First-principles data

| Formula | Space group | System | Functional | Remark | Result |
|---|---|---|---|---|---|
| TaNb7 | I4/mmm | (100) surface, 4.6 Å film | PBEsol | - | surface energy per unit area 2.4 J m⁻² |
| rhombohedral Au₆SrSi | R3̄m, rhombohedral | (112̄0)-oriented surface, 10.1 Å thick layer | HSE06 | doubtful: it includes the strain energy of another functional's geometry | surface energy per unit area 0.8 J m⁻² |
| tetragonal MoW₂Ge₂Si₄ | I4mm, tetragonal | (110)-oriented surface, 9.1 Å thick layer | r2SCAN | - | vacuum work function 4.2 eV |
| Fe3PtPd2 | Pmmm | neutral Pt-on-Fe antisite (next to 4 Fe and 8 Pd), 36-atom cell | r2SCAN | - | average outward displacement of the defect's nearest neighbors 0.017 Å; maximum host-atom displacement Δr_max 0.073 Å |
| tetragonal In₂CdSiAs₄ | I4̄2m, tetragonal | - | HSE06 | - | C44 44.05 GPa; Hill-averaged Poisson ratio 0.270; longitudinal sound speed in the polycrystalline material 4.421 km s⁻¹; v_t (polycrystal) 2.484 km s⁻¹; elastic Debye temperature θ_D 277.3 K |
| Mg2GaSbN4 | Pmn21 | Hg substituting for Ga, 1 in 4 | RS-DDH | - | calculated electronic gap between occupied and empty levels 1.273 eV; net spin magnetisation per cell 1 Bohr magnetons; largest on-site spin moment 0.423 Bohr magnetons |
| tetragonal Co₂NiTe₄ | I4₁/amd, tetragonal | point defect Ni(Co)[0], 28-atom cell, chemical potentials of the pure elements | LDA | doubtful: it includes the strain energy of another functional's geometry | defect formation energy 0.0 eV |
| monoclinic NiPd₂ | C2/m, monoclinic | - | HSE06 | - | DOS within ~0.2 eV of E_F 0.349 states/eV per atom; spin polarization near E_F -42.37 %; largest on-site spin moment 1.408 Bohr magnetons |
| tetragonal ordered LaZn₂Sn₀.₅Ge₁.₅ | P4̄m2, tetragonal | point defect V(Ge)[0] (5-fold site), cell size N_atoms = 30 | r2SCAN+SOC | - | DOS within ~0.4 eV of E_F 0.276 states/eV per atom |
| Ag6GaSn | P4/mmm | Pd substituting for Ag (next to 8 Ag and 4 Ga), 1 in 24 | r2SCAN | - | DOS within ~0.4 eV of E_F 0.298 states/eV per atom |
| Sr5CaO6 | C2/m | - | HSE06 | - | unit-cell parameter a 6.245 Å; unit-cell parameter b 10.82 Å; unit cell dimension c 6.240 Å |
| cementite-type Cr₃C | - | (010)-oriented surface, 6.6 Å thick layer | PET-OMat-S (machine-learned potential) | - | surface energy per unit area 3.2 J m⁻² |
| Cu14AlSn | Amm2 | neutral B interstitial, 48-atom cell | r2SCAN | - | DOS within ~0.4 eV of E_F 0.280 states/eV per atom |
| cubic SnRa₂ | Fm3̄m, cubic | (111)-oriented surface, 19.6 Å thick layer | LDA+SOC | - | vacuum work function 2.3 eV |
| monoclinic CrCoO₄ | C2/c, monoclinic | point defect Nb(Cr), 1 out of 6 | HSE06 | doubtful: the cell isn't fully relaxed | calculated maximum bandgap in the neighbourhood of the Fermi energy 1.458 eV; calculated electronic gap between occupied and empty levels 0.647 eV; net spin magnetisation per cell 19 Bohr magnetons; largest on-site spin moment 2.893 Bohr magnetons |
| trigonal Ti₂WC₂Si | P3m1, trigonal | point defect Hᵢ[0], 48-atom cell, chemical potentials of the pure elements | r2SCAN+D3(BJ)+SOC | doubtful: it includes the strain energy of another functional's geometry | defect formation energy 0.5 eV |
| monoclinic ordered ZnTe₀.₃₇₅Se₀.₆₂₅ | Cm, monoclinic | - | GLLB-SC | - | CBM effective mass 0.20 mₑ |
| HfTi3Bi2P2 | P3m1 | - | r2SCAN+D3(BJ)+SOC | doubtful: it includes the strain energy of another functional's geometry | formation energy -0.9 eV per atom |
| rhombohedral In₃Ca₄ | R3̄, rhombohedral | point defect V(Ca)[0] (next to 2 Ca and 6 In), cell size N_atoms = 28 | r2SCAN | - | DOS within ~0.4 eV of E_F 0.510 states/eV per atom |
| orthorhombic ordered Mg₀.₄Zn₀.₆S₀.₈Se₀.₂ | Imm2, orthorhombic | - | PBEsol | - | average volume per atom 21 Å³/atom |
| orthorhombic Ga₄ZnPt₃Y₂ | C222, orthorhombic | point defect Cu(Pt) (4-fold site), 1 out of 9 | r2SCAN | - | unit-cell parameter a 5.844 Å; unit-cell parameter b 5.866 Å; unit cell dimension c 10.64 Å; average distance from the dopant site to its 4 nearest neighbors 2.476 Å; lattice volume change on a per-atom basis -0.513 % |
| monoclinic Sn₃Ag₈ | C2/m, monoclinic | - | PBEsol | - | bulk modulus K 96 GPa |
| monoclinic ordered Li₄Zn₀.₅Cd₀.₅N₂ | P2/m, monoclinic | - | vdW-DF-C09 | - | CBM effective mass 0.61 mₑ |
| Hf4Zr3C7 | R-3m | neutral C vacancy (site 4 of 4), 42-atom cell | PBEsol | - | DOS within ~0.4 eV of E_F 0.171 states/eV per atom |
| tetragonal GaRu₃Ti₂ | P4/mmm, tetragonal | point defect V(Ti)[0], cell size N_atoms = 24 | HSE06 | - | DOS within ~0.4 eV of E_F 0.437 states/eV per atom |
| AlSeO4F | P-1 | neutral O interstitial, 28-atom cell, from the pure elements | PBEsol | - | defect formation energy 2.4 eV |
| trigonal Bi₂AgPt | P3̄m1, trigonal | (101̄0)-oriented surface, 11.5 Å thick layer | PBEsol | - | vacuum work function 4.1 eV |
| rhombohedral Pd₆Ca₈Sr | R3̄, rhombohedral | (0001)-oriented surface, 12.0 Å thick layer | rev-vdW-DF2 | - | vacuum work function 2.5 eV |
| HfTi2Al4 | I4/mmm | - | r2SCAN | - | unit-cell parameter a 6.656 Å; unit cell dimension c 5.353 Å; ρ_calc 5.351 g/cm^3; mean NN distance 2.661 Å; minimum interatomic distance 2.601 Å |
| InPd | - | (001) thin film, roughly 10 Å in thickness, outermost In sites occupied by Cd | HSE12s | - | vacuum work function 4.4 eV |
| tetragonal AuZr₈ | I4/mmm, tetragonal | (100)-oriented surface, 14.3 Å thick layer | HSE06 | - | calculated electronic band gap 0.0 eV |
| tetragonal ZnAu₄PdMg₂ | P4/mmm, tetragonal | point defect Hg(Au), 1 out of 16 | LDA | - | DOS within ~0.4 eV of E_F 0.304 states/eV per atom |